Calculated properties

the gas-phase dissociation WCl5(OiPr)⁺ → WCl4(OiPr)⁺ + Cl was studied in ωB97M-V//ωB97X-D3(BJ) (remark: not checked against measurements; the ion is at best metastable), where its dissociation energy D_0 equals 0.58 eV.

Within HSE06, an oxygen–zirconium divacancy (V<sub>O</sub>–V<sub>Zr</sub>) in monoclinic O<sub>2</sub>Zr (charge -3, spin 1/2, on the O site with 3 Zr at a mean 2.09 Å, about C1 symmetry, nucleus: Zr with 7 O at 2.06 to 2.28 Å, 3.39 Å from the atom with the most spin) is found to have an atomic spin population (Voronoi partitioning) of 0.011 electrons, a s-orbital spin population in the atom's PAW sphere of 0.003 electrons and a d contribution to the site's PAW-sphere spin magnetisation of 0.009 electrons.

Within r²SCAN+rVV10, the reaction N-[C2H6ClSi]* + MoO2Cl2 → N-MoOCl2(O[C2H6ClSi])* at a full inhibitor layer of dichlorodimethylsilane (bound by SiMe2Cl2 + H* → SiC2H6Cl* + HCl; 2.6 per nm²), less one molecule per cell, on amorphous Si<sub>3</sub>N<sub>4</sub>, surface groups: 4.3 NH<sub>2</sub>/nm² + 4.3 NH/nm² (1.16 nm² cell) (remark: one patch of a glass that a learned potential made; the slab has a lower form) is found to have a QTAIM charge of the reacting N atom at the transition state of -2.06 e, a QTAIM charge of the reacting Si atom at the transition state of 2.94 e, a QTAIM charge of the reacting Mo atom at the transition state of 2.55 e and a QTAIM charge of the reacting O atom at the transition state of -1.25 e.

The reaction Al-O + H2 → Al-H + H-O of one molecule with one Al-O bond in amorphous Al2O3 (at one 1.83 Å bond picked for a low transition state and for a low product, with the attacked Al bonded to 5 O, and the leaving O to 3 Al at angles of 118° and 148° to the bond) was studied in rev-vdW-DF2 on r²SCAN+rVV10 geometries (remark: barely checked against measurements; a learned potential made the glass; other bonds change too; probably about 0.2 eV too low, to judge by coupled cluster on molecules; the search is unsure in glasses with a metal), where its barrier to reaction from the molecule's energetically most favourable state beside the bond equals 0.28 eV.

The Sn impurity on the (111) surface of Cu (space group Fm-3m, cubic) (unreconstructed, with the A step (close-packed, with a square microfacet), on the vicinal (557) surface with terraces 12.4 Å wide, one Sn per 7.6 Å of step, with Sn in place of a step-edge Cu atom) was studied in PBEsol (remark: converged only to about 0.04 eV), where its change in work function (Φ − Φ<sub>clean</sub>) equals 0.03 eV.

a single Co adatom on Co(0001) with a quarter monolayer of I was studied in r²SCAN+rVV10 (remark: this method missed its lab check on metal adatoms; the added element's arrangement is assumed), where its adsorption energy referenced to the isolated gas-phase atom (negative if bound) equals -3.954 eV.

Within ωB97M-V/C-PCM//B3LYP-D4, the aqueous cleavage of the Si-Si bond of SiH2(OH)-SiH2CH3 (a cluster model of carbon-doped silicon) by HF (3 further explicit waters, etchant at 1 mol/L, associative path) (remark: this method missed its lab check; the change with temperature is unreliable) is found to have a log10(k<sub>Eyring</sub>/s⁻¹) per bond at 80 °C with 1 mol/L etchant of -5.1.

Cu_5/H:Si(100)-(2×1), each dimer atom singly H-capped (unreacted with the surface) was studied in rev-vdW-DF2 (remark: the same calculation in r2SCAN+rVV10 missed its lab check; rests on an intact structure that is metastable against reacting with the surface), where its energy of the heaped or upright form less the flat-lying form equals 0.09 eV.

Within ωB97M-V//r²SCAN+rVV10 with a CCSD(T) cluster correction, the reaction O-SiH3* + NH3 → O-SiH2(NH2)* + H2 (co-reactant's ligand exchange; following O-H* + SiH3(NiPr2) → O-SiH3* + HNiPr2; the grafted Si is bonded to one O of the surface) on low-cristobalite SiO<sub>2</sub>(101) with 4.9 single silanol groups per square nanometre (1.63 nm² cell) (remark: not checked against measurements) is found to have an E<sub>ads</sub> of the unreacted molecule (negative = bound) of -0.65 eV, a reaction energy ΔE, separated reactants → separated products of -0.86 eV, an energy of the adsorbed products relative to the separated reactants, before desorption of -0.93 eV and an energy of desorption of the gaseous product of 0.07 eV.

Within r²SCAN, a substitutional Si impurity at the Al site in α-AlF<sub>3</sub> (space group R-3c, rhombohedral) is found to have a Q<sub>Bader</sub>(Si), q = +1 of 3.45 e and a Q<sub>Bader</sub>(Si), q = -1 of 1.83 e.

Within harmonic transition-state theory on RPBE//rev-vdW-DF2, the reaction cyclo[C(CH3)(SiH2)CHCHCHCH]* → (MeCp)* + SiH2* on Sc/Si-terminated ScSi(010) (axes c < a < b) (remark: the program warned about an electronic state) is found to have a base-10 logarithm of the forward reaction rate constant in s⁻¹ at 200 °C of 10.5, a base-10 logarithm of the forward reaction rate constant in s⁻¹ at 300 °C of 11.0, a base-10 logarithm of the forward reaction rate constant in s⁻¹ at 400 °C of 11.4 and a log10 k<sub>b</sub> (s⁻¹ per site, unit coverages) at 300 °C of 0.2.

Within PBEsol on HSE06 geometries, a vacancy of In next to a vacancy of O in bixbyite In2O3 (space group Ia-3) (charge 0, spin 1/2, on the In site with 6 O at a mean 2.19 Å, about C1 symmetry, nucleus: In with 6 O at 2.13 to 2.25 Å, 2.25 Å from the atom with the most spin) (remark: this charge is never the stable one; the sign means little, as η is near 1) is found to have a quadrupolar coupling constant C<sub>Q</sub> of ¹¹⁵In of 140 MHz.